electron-induced heterolytic cleavage SiHBr → SiBr⁺ + H⁻ in the gas phase by r2SCAN-D4//ωB97X-D3(BJ) (remark: not checked against measurements) -> thermochemical onset at 0 K 9.68 eV
reaction SiH3Cl* → SiH2Cl* + H* on Si-terminated CoSi2(111) precovered with 5.4 SiCl per nm², surface cell area 1.12 nm² by rev-vdW-DF2 (remark: not checked against measurements) -> energy of reaction with all species adsorbed separately -0.61 eV
solid Ru(C9H12)(acac)2 (C9H12 has SMILES C1=CC2CC=CC(C1)C2), molecular crystal, sp. gr. P-1, Z(primitive) = 2 by r2SCAN+rVV10//rev-vdW-DF2 (remark: the same calculation in rev-vdW-DF2 missed its lab check on differences between like compounds) -> E_sub (no ZPE or thermal corrections) 141.7 kJ mol⁻¹, heat of sublimation at 298 K (approximated as static energy − 2RT) 136.8 kJ mol⁻¹
clean Cu(111) surface versus an a-SiO2 surface with 4.1 OH groups per nm², initial uptake of bis(cyclopentadienyl)dimethylhafnium after the inhibitor trimethoxy(propyl)silane (100 Pa; a layer with a one-molecule gap in each cell wherever it stays), precursor partial pressure 10 Pa by transition-state theory on rev-vdW-DF2//r2SCAN+rVV10 (no better than guessing on published processes) (remark: this method missed its lab check on sticking probabilities; first steps on ideal surfaces, not a film's selectivity; one patch of a glass that a learned potential made; the limits are for a further step that takes 1 s or no time; the slab has a lower form; this approach missed its lab check on selectivity; uptake on Cu(111) may be too high) -> lower limit of log10 of the uptake-rate ratio Cu(111)/SiO2 at 150 °C -12.9, lower limit of log10 of the uptake-rate ratio Cu(111)/SiO2 at 250 °C -11.8, lower limit of log10 of the uptake-rate ratio Cu(111)/SiO2 at 350 °C -10.4, orders of magnitude by which uptake on Cu(111) is faster than on SiO2 at 150 °C, upper limit -7.3, orders of magnitude by which uptake on Cu(111) is faster than on SiO2 at 250 °C, upper limit -7.0, orders of magnitude by which uptake on Cu(111) is faster than on SiO2 at 350 °C, upper limit -6.4
free-standing α-Al2O3(10-10) slab (corundum, R-3c) with 12 cation layers, 3 O removed from each face of the 62 Å² slab cell with 2 F added for each one, indexed using cell edges of 4.8, 4.8 and 13.0 Å by r2SCAN+rVV10 (remark: not checked against measurements) -> ⟨d_bond⟩ in cation layer 1 from the surface (both faces averaged) 1.813 angstrom, ⟨d_bond⟩ in cation layer 2 from the surface (both faces averaged) 1.865 angstrom, ⟨d_bond⟩ in cation layer 3 from the surface (both faces averaged) 1.894 angstrom, ⟨d_bond⟩ in cation layer 4 from the surface (both faces averaged) 1.898 angstrom, ⟨d_bond⟩ in cation layer 5 from the surface (both faces averaged) 1.899 angstrom, ⟨d_bond⟩ in cation layer 6 from the surface (both faces averaged) 1.899 angstrom
ZnInGaO4 (R3m), Pb on Zn's site by r2SCAN with HSE06 band edges (remark: a further charge may be stable) -> highest stable charge state 2 e, lowest stable charge state 0.00 e
gas-phase reaction [Mo(OEt)5]2 → 2 Mo(OEt)5 by a collision-limit estimate on PBE0-D3(BJ) (remark: not checked against measurements; a ground state's spin is unsure; at the collision or kT/h limit) -> log10 of the upper-bound first-order rate constant (s⁻¹) in the high-pressure limit at 400 °C 13.1
dissociation of MoO(HCl)NCl2* into MoONCl2* and HCl* on Mo/N-terminated β-Mo2N(001) by harmonic transition-state theory on rev-vdW-DF2 (remark: this method missed its lab check on barriers; the surface itself rearranges; only an estimate, as no saddle converged) -> log10 of the forward rate constant in s⁻¹ at 200 °C -17.0, log10 of the forward rate constant in s⁻¹ at 300 °C -11.6, log10 of the forward rate constant in s⁻¹ at 400 °C -7.9, log10 of the backward rate constant in site⁻¹ s⁻¹ at 300 °C and unit coverages -14.4
Al-doped rutile TiO2 with 2 Al replacing Ti and 1 O vacancy per 8 formula units, most stable configuration found, (101)-oriented film, +1% in-plane biaxial strain, P1 symmetry by r2SCAN+rVV10 (remark: not checked against measurements) -> CN_eff(Ti) 5.3, largest titanium shift from the ideal position 0.45 angstrom, largest oxygen shift from the ideal position 0.28 angstrom
Ir(111) with a quarter monolayer of O adsorbed at fcc hollows in a (2×2) pattern, Si atom (in C6H15O3Si; bonded to 3 O, and to O of the surface) of reacted Si(OEt)4 (split into C6H15O3Si (on Ir and O) and C2H5O (on Ir)), at a coverage of 0.98/nm² by r2SCAN+rVV10 (remark: other products may be lower) -> distance from Si to its nearest bonded O neighbour 1.63 angstrom, maximum bond distance r_max(Si–O) 1.70 angstrom, adsorbate–surface Si–O bond length 1.59 angstrom, vertical offset Δz from the highest non-H atom of the pre-adsorption surface 1.8 angstrom
the aqueous cleavage of the Si-H bond of SiH(SiH3)2-H (a cluster model of silicon) by HF2⁻, 1 further explicit water, etchant at 1 mol/L, associative path by LC-ωPBE-D3(BJ)/SMD//B3LYP-D4 (remark: this method missed its lab check; the change with temperature is unreliable; B3LYP-D4 and ωB97M-V disagree, so the saddle may be misplaced; with so few waters the separated reactants lie too high, so the etchant seems too reactive) -> lg(k/s⁻¹) per bond from Eyring theory at 80 °C and c(etchant) = 1 mol/L -2.6
the reaction Ru(PhEt)(chd)* → Ru(cyclo[C(CHCH3)CHCHCHCHCH])(chd)* + H* on Ru(10-11), PhEt: ethylbenzene, chd: 1,3-cyclohexadiene by rev-vdW-DF2 (remark: this method missed its lab check) -> activation energy from the adsorbed reactant 0.44 eV, ETS − E(gas-phase reactant) -1.72 eV
freestanding HfO2 membrane with (011) faces and 8 cation layers, derived from the polar oIII polymorph (Pca2_1), Ps along c, 1 × (F⁻ adsorbed on the + face, F replacing O on the − face) per cell of area 37 Å² by r2SCAN+rVV10 (remark: not checked against measurements) -> d_1,2 (cation layers numbered from the P+ surface) 1.390 angstrom, d_2,3 (cation layers numbered from the P+ surface) 1.966 angstrom, d_3,4 (cation layers numbered from the P+ surface) 1.722 angstrom, d_4,5 (cation layers numbered from the P+ surface) 1.821 angstrom, d_5,6 (cation layers numbered from the P+ surface) 1.741 angstrom, d_6,7 (cation layers numbered from the P+ surface) 1.861 angstrom
polar orthorhombic (Pca21) ZrO2 with Sr on 6.25% of the cation sites and compensating vacancies on 3.12% of the O sites, stress-free, single Zr30Sr2O62 special quasirandom structure, collective polarization reversal through the Pbcm intermediate with oxygen crossing the cation planes by r2SCAN+rVV10 -> volume per cation at the transition state 33.81 Å3, calculated energy gap (at the transition state) 3.80 eV
HfCuGa intermetallic (P6_3/mmc, No. 194), r2SCAN-optimized geometry by LAK + Boltzmann transport with a constant mean free path (remark: the same calculation in r2SCAN missed its lab check; the lattice has imaginary phonons at 295 K in one or more functionals) -> apparent carrier concentration from the magnitude of the mean Hall coefficient at 295 K 2.89 ×10²² cm⁻³, 295 K Hall mobility per nm of MFP 2.06 cm² V⁻¹ s⁻¹
atomic F on O-precovered Mo(110) (6.2 O/nm²), surface cell area 1.12 nm² by optB88-vdW//rev-vdW-DF2 (remark: the same calculation in rev-vdW-DF2 missed its lab check on clean surfaces) -> adsorption energy (negative values indicate binding) -5.16 eV, ΔΔE_ads vs. clean surface (positive = weaker binding) 0.02 eV
gas-phase electron-impact dissociative ionization e + Ga(SiH3)2 → Ga(SiH3)⁺ + SiH3 + 2e by B2GP-PLYP-D3(BJ)//ωB97X-D3(BJ) (remark: not checked against measurements) -> thermochemical onset at 0 K 8.79 eV
B at the Σ3 (111)[1-10] symmetric tilt grain boundary (coherent twin) in fcc Rh, interstitial, 5.33 solute atoms per nm² by DFT-r2SCAN (remark: the solute's site lies off the boundary plane) -> d_min(B-Rh) 2.04 angstrom, QTAIM (Bader) atomic charge of the B solute 0.30 e, grain boundary expansion relative to the clean boundary, measured along the boundary normal 0.30 angstrom
In-Ga-Zn oxide (amorphous, 1:3:2 metal atomic ratio), Ga atom (bonded to 4 O; 3.81 Å from the defect) at interstitial H (charge -1; as H on metal; nearest metals Ga at 1.6 Å, Ga at 2.5 Å, Zn at 2.8 Å, Zn at 2.9 Å and Zn at 3.4 Å) by HSE06 on r2SCAN geometries (remark: such values missed their lab check; a learned potential made the glass; usually not the lowest form at this charge; includes a lasting rearrangement of the glass) -> ⁷¹Ga C_Q -14.8 MHz
the reaction Ta(CH3)3Cl2* + AlCl3* → Ta(CH3)3Cl* + AlCl4* on Al-terminated Al3Ta(110) by harmonic transition-state theory on RPBE//rev-vdW-DF2 (remark: an adsorbed state has a lower form, perhaps behind a barrier; the barrier may be too low, as DFT didn't follow the whole path) -> log10 of the forward rate constant in site⁻¹ s⁻¹ at 200 °C and unit coverages -0.3, log10 of the forward rate constant in site⁻¹ s⁻¹ at 300 °C and unit coverages 1.7, log10 of the forward rate constant in site⁻¹ s⁻¹ at 400 °C and unit coverages 3.1
amorphous Si3N4 with 4.3 NH2 and 4.3 NH per nm², reaction N-H* + WCl5 → N-WCl4* + HCl, 1.16 nm² cell by r2SCAN+rVV10 (remark: this method missed its lab check on barriers; includes a surface proton's move; its edge-sharing tetrahedra may be unusually reactive; one patch of a glass that a learned potential made; other bonds change too; the slab has a lower form) -> activation barrier from the adsorbed state 0.84 eV
CCCC dissociation (CCCC* → 2 C2*) on the Si termination of IrSi(011) (b < a < c setting) by optB88-vdW//rev-vdW-DF2 (remark: the same calculation in rev-vdW-DF2 missed its lab check) -> activation energy from the adsorbed reactant 1.61 eV
Co substituting for Ni at the (110) twin boundary in MnP-type NiSi, one solute atom per 0.68 nm² by RPBE (remark: not checked against measurements; the fracture surfaces are metastable) -> solute-induced change in the work of separation per solute atom in the Rice-Wang model, solute staying where cleavage leaves it (negative = embrittling) 0.45 eV
In-Ga-Zn oxide (amorphous, 2:3:1 metal atomic ratio), In atom (bonded to 5 O; 2.50 Å from the defect) at interstitial H (charge -1; as a hydroxyl; nearest metals Zn at 2.4 Å, In at 2.5 Å, In at 2.5 Å, In at 2.6 Å and In at 2.9 Å) by HSE06 on r2SCAN geometries (remark: such values missed their lab check, which had only other elements; a learned potential made the glass; metals trap two of the electrons, and in HSE06 such forms are almost never as stable as charge +1; includes a lasting rearrangement of the glass) -> indium-115 quadrupolar coupling C_Q 124 MHz